Simulation summary

diamond cubic Si (space group Fd-3m), Al on Si's site next to interstitial Ni, charge 0, spin 1/2, about Cs symmetry, nucleus: Si with 4 Si at 2.34 to 2.36 Å, 4.51 Å from the atom with the most spin, mean of 2 alike | DFT-HSE06 | net unpaired spin inside the atomic Voronoi polyhedron 0.019 electrons | s contribution to the site's PAW-sphere spin magnetisation 0.002 electrons | l = 1 component of the spin population in the atom's PAW sphere 0.009 electrons